Simulation summary

| Formula | System | Theory | Remark | Result |
|---|---|---|---|---|
| low-density amorphous InGaZnO4 (5.53 g/cm³) | O atom (bonded to 2 In and 2 Zn; 3.85 Å from the defect) at interstitial H (charge -1; as a hydroxyl; nearest metals Zn at 2.5 Å, Zn at 2.5 Å, In at 2.6 Å, Ga at 2.7 Å and Ga at 2.9 Å) | HSE06 on r2SCAN geometries | such values missed their lab check; a learned potential made the glass; metals trap two of the electrons, and in HSE06 such forms are almost never as stable as charge +1 | quadrupole coupling C_Q of ¹⁷O -2.15 MHz |
| gas-phase ion-pair formation e⁻ + EtCp → C7H8⁺ (SMILES CCC1=CC=C[C]1) + H⁻ + e⁻ | parent molecule: ethylcyclopentadienyl radical | ωB97M-V//ωB97X-D3(BJ) | not checked against measurements; a ground state's spin is unsure | thermochemical threshold energy at 0 K 12.18 eV |
| rutile (TiO2) | vacancy on the O sublattice paired with an Al dopant on a Ti site, charge +2, spin 1/2, about C1 symmetry, nucleus: O with 1 Al at 1.92 Å and 2 Ti at 2.18 to 2.20 Å, with the most spin | r2SCAN on HSE06 geometries | - | quadrupole coupling eQVzz/h of ¹⁷O -12.5 MHz; net spin on the atom (in its Voronoi cell) 0.809 electrons |
| a-InGaZnO (In:Ga:Zn = 3:1:2) | O atom (bonded to 3 In and 1 Zn; 2.97 Å from the defect) at an O vacancy holding one H (charge +1; as H on metal; the missing O was bonded to 3 In and 1 Zn; nearest metals Zn at 1.8 Å, In at 2.1 Å, In at 2.5 Å, In at 2.6 Å and Zn at 3.6 Å) | r2SCAN meta-GGA | not checked against measurements; a learned potential made the glass; without the cell's charged background, about 0.2 eV higher per unit of positive charge; with the core hole its sign may differ | initial-state O 1s binding-energy shift (relative to its element's mean in the defect-free film) 0.00 eV; initial-state O 1s binding-energy shift (relative to the same atom without the defect) -0.01 eV |